A neutral Hf vacancy in Y2Hf2O7 (C2/m) (33-atom cell, from the pure elements) was studied in r²SCAN (remark: doubtful: it includes the strain energy of another functional's geometry), where its E_form equals 17.75 eV.